layered hexagonal (held flat) AlN with O on 6.25% of the anion sites and compensating vacancies on 2.08% of the cation sites, clamped to the wurtzite phase's (0001) plane at +2% biaxial strain, Al47N45O3 cell by LDA (remark: not checked against measurements) => lattice constant a 3.151 Å, lattice constant c 4.241 Å
tetragonal HfO2 (P42/nmc) with cation sites 3.12% occupied by Sr and O sites 1.56% vacant for compensation and 3.12% vacant uncompensated, stress-free, one quasi-random Hf31SrO61 cell by r²SCAN (remark: not checked against measurements; the tetragonal cell is distorted, and is tetragonal only on average) => mean optical permittivity 5.01
reaction Co(acac)3* → Co(CH3C(O)CHC(CH2)O)(acac)2* + H* on Si-terminated CoSi2(111) precovered with 6.1 Co per nm², 1.49 nm² cell, acac: acetylacetonate by optB88-vdW//rev-vdW-DF2 (remark: the same calculation in rev-vdW-DF2 missed its lab check on clean surfaces' barriers; the barrier may be too high, as the path starts above the reactants' lowest state) => activation barrier from the adsorbed reactant 0.69 eV, energy of the transition state relative to the gas-phase reactant -1.69 eV, energy of the transition state less that on the clean surface, both relative to the gas -1.66 eV
Cr at the Rh(111)/α-quartz SiO2(0001) coincidence interface with O-terminated SiO2, one solute atom per 0.81 nm², matched at 13:4 surface cells, rotated by 13.9°, SiO2 strained by -1.5% and -1.5% by r²SCAN (remark: this method missed its lab check; an idealized interface, with no sites tried inside the SiO2; the host has moments that may be an artifact; the fracture surfaces are metastable; the bare oxygen-rich face may have a lower form) => Rice-Wang change in the work of separation per solute atom (negative if embrittling) (solute on the Rh fracture surface) 1.83 eV, change in the work of separation per area (solute on the Rh fracture surface) 0.36 J/m²
hexagonal NbN (No. 187), Cd replacing N by optB86b-vdW on r2SCAN geometries (remark: not checked against measurements; a structure wasn't relaxed in its final electronic state) => solution energy (against bulk Cd and N2) 12.43 eV
a-InGaZnO (In:Ga:Zn = 1:2:1), In atom (bonded to 6 O at 2.18 to 2.28 Å), defect-free, quenched sample 6 by r²SCAN (remark: such values missed their lab check, which had only other elements; a learned potential made the glass) => quadrupole coupling C_Q of ¹¹⁵In 150 MHz, field-gradient asymmetry η 0.70
a-InGaZnO4, reaction Ga-O + HBr → Ga-Br + H-O of one molecule with one Ga-O bond, at one 1.84 Å bond picked as typical, with the attacked Ga bonded to 4 O, and the leaving O to 2 Ga and 1 Zn at angles of 118° and 122° to the bond by r2SCAN+rVV10 (remark: this method missed its lab check on reaction energies; a learned potential made the glass; other bonds change too; the search is unsure in glasses with a metal; the molecule falls apart with no barrier; the attacked bond doesn't fully break; includes a lasting rearrangement of the glass) => free energy of reaction (each gas at 1 bar, 25 °C) 2.42 eV, free energy of reaction (each gas at 1 bar, 400 °C) 3.03 eV, free energy of reaction (each gas at 1 bar, 900 °C) 3.81 eV
reaction SiH3CH3* → CH3* + SiH3* on Si-terminated Mo3Si(110) precovered with 7.4 CH3 per nm², 1.35 nm² cell by harmonic transition-state theory on r2SCAN+rVV10//rev-vdW-DF2 (remark: the same calculation in rev-vdW-DF2 missed its lab check on clean surfaces' barriers; the layer rearranges into a higher form than its reference, and a lower one may exist; the layer has a lower arrangement that the search missed) => log10 of the forward rate constant in s⁻¹ (200 °C) 3.0, log10 of the forward rate constant in s⁻¹ (300 °C) 4.7, log10 of the forward rate constant in s⁻¹ (400 °C) 5.9
Si(100)-2×1 surface saturated with H–Si–Si–OH dimers, all oriented the same way within a row, C atom (in a molecule with no bond to the surface; bonded to 2 O and C) of intact adsorbed EtCOOH, coverage 0.85 per nm² by r2SCAN on r2SCAN+rVV10 geometries (remark: the surface is metastable, as it has a lower form; at best metastable, as a reacted form is lower) => Bader charge of C (ground state) 1.60 e
hexagonal La2O3 (No. 164), defect pair of Si replacing La and Zr replacing La, charge +1, spin 1/2, about Cs symmetry, nucleus: Zr with 5 O at 2.04 to 2.45 Å and 1 Si at 3.09 Å, part of the defect and with the most spin by DD-PBE0 on HSE06 geometries (remark: not checked against measurements; this charge is never the stable one) => quadrupole coupling eQVzz/h of ⁹¹Zr -73.5 MHz
adsorbed O atom on CH2CHCH2-precovered Rh(211), CH2CHCH2 precoverage 2.8 × 10¹⁴ cm⁻², 1.07 nm² cell by r2SCAN+rVV10//rev-vdW-DF2 (remark: the same calculation in rev-vdW-DF2 missed its lab check on clean surfaces; the layer rearranges into a higher form than its reference, and a lower one may exist; the slab's lower magnetic state isn't used) => formation energy (against H2O(g) and H2(g)) 0.44 eV, change in adsorption energy from the clean surface (positive if weaker) 0.33 eV
the reaction Ru(C6H6)(chd)* → Ru(C6H6)* + chd* on Ru(10-11), chd: 1,3-cyclohexadiene by r2SCAN+rVV10//rev-vdW-DF2 (remark: this method puts whole depositions too far uphill; an adsorbate's ring lies on the surface, and has nearly left its metal) => reaction energy (each species adsorbed separately) -3.39 eV
interstitial H in the subsurface of Si/Ti-terminated TiSi(210), axes b < c < a, the most weakly bound atom of an adsorbed layer of 10.3 H atoms/nm² (10 per cell), with the others left on the surface, most stable site up to 2.15 Å deep by BEEF-vdW on rescaled rev-vdW-DF2 geometries (remark: the same calculation in rev-vdW-DF2 missed its lab check on pure metals) => energy relative to H on the surface 0.08 eV
α-Al2O3(0001) bearing 5.1 terminal OH and 5.1 bridging OH per nm² (hydroxylated), reaction O-H* + ZrCl4 → O-ZrCl3* + HCl (first ligand exchange), 1.37 nm² cell by r2SCAN+rVV10 => change in the cell's outward dipole (after the step, with any gaseous product gone, from the surface before the step) -0.10 e Å
cubic Y2O3, Cl replacing O, charge 0, spin 1/2, about C1 symmetry, nucleus: Y with 6 O at 2.24 to 2.38 Å, 3.65 Å from the atom with the most spin by r2SCAN on HSE06 geometries => net spin on the atom (in its Voronoi cell) 0.109 electrons
AlN, defect pair of Sc replacing Al and an interstitial H atom, in its lowest form at each charge by r²SCAN (remark: not checked against measurements) => transition level above valence band (+1/-1) 2.59 eV, pressure coefficient of the transition level's height above the valence band (+1/-1) 5 meV/GPa, pressure coefficient of the transition level's depth below the conduction band (+1/-1) 37 meV/GPa
2H-WS2, defect pair of N replacing S and the S vacancy, 2H polytype, at the measured lattice, charge -1, C1 symmetry, local vibrational mode: the 2nd highest of 4 by RPBE => harmonic wavenumber 590 cm-1
anatase TiO2 (No. 141), Ni replacing Ti, charge +1, spin 1/2, about Cs symmetry, nucleus: Ti with 6 O at 1.81 to 2.17 Å, 2.17 Å from the atom with the most spin by r2SCAN on HSE06 geometries (remark: not checked against measurements; a lower, rearranged state exists) => quadrupole coupling eQVzz/h of ⁴⁷Ti 30.8 MHz
α-quartz SiO2 (P3221), P on Si's site next to interstitial O, net spin 1 μB at charge 0 and 0 μB at charge -1, in a metastable form at charge 0 by DD-r2SCAN => transition level above valence band (0/-1) 4.65 eV, transition level below conduction band (0/-1) 5.93 eV
cubic BN (No. 216), vanadium replacing B, charge +1, spin 1/2, about D2d symmetry, nucleus: B with 4 N at 1.53 to 1.57 Å, 2.63 Å from the atom with the most spin, mean of 8 alike by r2SCAN on HSE06 geometries => quadrupole coupling eQVzz/h of ¹¹B -0.45 MHz, net spin on the atom (in its Voronoi cell) 0.009 electrons
zinc-blende InSb (F-43m), Nb on In's site by HSE06 (remark: this method missed its lab check) => only stable charge 0.00 e
monoclinic HfO2 (P21/c), Si on Hf's site next to interstitial Cu, charge +3, atom: O with 1 Cu at 1.82 Å, 1 Si at 1.86 Å and 2 Hf at 2.43 to 2.52 Å, 1.8 Å from the defect by r²SCAN => Bader charge of O (ground state) -1.26 e, change in the Bader charge of O (from the perfect crystal) 0.04 e
amorphous In-Zn oxide (In:Zn = 2:1), O atom (bonded to 3 In and 1 Zn; 3.97 Å from the defect) at an O vacancy holding one H (charge -1; as H on metal; the missing O was bonded to 3 In; nearest metals In at 1.8 Å, In at 2.1 Å, In at 2.7 Å, In at 3.5 Å and In at 3.6 Å) by r²SCAN (remark: such values missed their lab check; a learned potential made the glass; it may ionize in a larger cell; metals trap two of the electrons, and in HSE06 such forms are almost never as stable as charge +1) => quadrupole coupling C_Q of ¹⁷O 1.51 MHz, field-gradient asymmetry η 0.56
Ge, defect pair of a monovacancy and an interstitial F atom, in its lowest form at each charge by DD-r2SCAN => lowest principal value of the elastic dipole (positive if it expands the crystal) (charge 0) -12.0 eV, middle principal value of the elastic dipole (positive if it expands the crystal) (charge 0) 0.2 eV, highest principal value of the elastic dipole (positive if it expands the crystal) (charge 0) 7.3 eV
gaseous BMe2(SiMe3), name: dimethyl(trimethylsilyl)borane by ωB97M-V//ωB97X-D3(BJ) (remark: not checked against measurements) => vertical ionization energy 8.87 eV, adiabatic ionization energy 7.93 eV
β-Ga2O3 (C2/m), Al on Ga's site next to Zn on Ga's site, charge 0, spin 1/2, on the Ga site with 4 O at a mean 1.84 Å and the Ga site with 6 O at a mean 2.00 Å, about C1 symmetry, nucleus: Al with 6 O at 1.87 to 1.99 Å, part of the defect, 1.96 Å from the atom with the most spin by PBEsol on HSE06 geometries => quadrupole coupling eQVzz/h of ²⁷Al 2.53 MHz, net spin on the atom (in its Voronoi cell) -0.004 electrons
a-GaZnO (Ga:Zn = 1:2), O atom (neighbours Ga at 1.83 Å (which has 4 O), Zn at 1.99 Å (4 O), Zn at 2.12 Å (4 O), Zn at 2.13 Å (5 O)), defect-free, quenched sample 2, 1 eV broadening, energy scale calibrated to ZnO's measured peak by LAK with a full core hole on r2SCAN geometries (remark: such values missed their lab check; a learned potential made the glass) => onset of the O K-edge absorption (where the cross-section reaches 0.25 Mb) 532.06 eV, centroid of the O K-edge absorption (over 528 to 548 eV) 538.64 eV, peak energy of the O K-edge absorption (1st of 3 peaks) 534.1 eV, peak energy of the O K-edge absorption (2nd of 3 peaks) 537.4 eV, peak energy of the O K-edge absorption (3rd of 3 peaks) 543.1 eV
GaN(0001) (0.75 ML OH and 0.25 ML H2O filling the Ga top sites) + 3.8 HCl adsorbed per nm², removal of one surface atom as NH3(g), 1.05 nm² cell by r2SCAN+rVV10 (remark: not checked against measurements; a rebuilt layer, which a real surface needn't reach; an upper bound; the polar slab has an unscreened field; the starting surface has a lower form) => removal energy (at the easiest site found, with any ligands taken from the surface) 1.47 eV
SiH2(GeH3)-GeH3 + Br2 reaction in water (Si–Ge bond oxidation, cluster model of SiGe), 3 further explicit waters, etchant at 1 mol/L, one-step oxidation by ωB97M-V/C-PCM//B3LYP-D4 (remark: this method missed its lab check; ωB97M-V's barriers for Ge and SiGe are far above those from measured etch rates) => Gibbs energy barrier at 25 °C (largest rise from the reactants or any minimum reached first) 123.2 kJ/mol, log10 of the Eyring rate per bond in s⁻¹ (25 °C, 1 mol/L of etchant) -8.8
a P vacancy near the interface of pseudomorphic In0.5Ga0.5P on GaAs(001), 0.7 Å into the In0.5Ga0.5P from interface 1, at a site bonded to 3 Ga + 1 In by HSE06 (remark: one site in one model; one charge is only metastable; this method missed its lab check) => transition level above valence band of In0.5Ga0.5P (+3/+1) 0.06 eV, transition level below conduction band of In0.5Ga0.5P (+3/+1) 1.70 eV, transition level above valence band of GaAs (+2/+1) -0.48 eV, transition level below conduction band of GaAs (+2/+1) 1.73 eV, transition level above valence band of In0.5Ga0.5P (+2/+1) -0.13 eV, transition level below conduction band of In0.5Ga0.5P (+2/+1) 1.89 eV
TaC (Fm-3m), dissolved Sn, rich limits set by the pure elements or spontaneous vacancies, ignoring other compounds by r²SCAN (remark: this method missed its lab check) => equilibrium activation energy of diffusion by Ta vacancies, from its most stable site (Ta-rich) 7.70 eV, equilibrium activation energy of diffusion by C vacancies, from its most stable site (Ta-rich) 6.47 eV, equilibrium activation energy of diffusion by Ta vacancies, from its most stable site (C-rich) 7.07 eV, equilibrium activation energy of diffusion by C vacancies, from its most stable site (C-rich) 8.36 eV
amorphous In-Ga-Zn oxide (In:Ga:Zn = 2:1:3), O atom (bonded to 2 In and 1 Zn; 3.44 Å from the defect) at an O vacancy (charge +2; the missing O was bonded to 1 Ga and 3 Zn; nearest metals Zn at 2.2 Å, Ga at 2.2 Å, Zn at 2.2 Å, Zn at 2.6 Å and Ga at 3.2 Å) by r²SCAN (remark: not checked against measurements; a learned potential made the glass; includes a lasting rearrangement of the glass; without the cell's charged background, about 0.2 eV higher per unit of positive charge; with the core hole its sign may differ) => initial-state O 1s binding-energy shift (relative to its element's mean in the defect-free film) -0.40 eV, initial-state O 1s binding-energy shift (relative to the same atom without the defect) 0.13 eV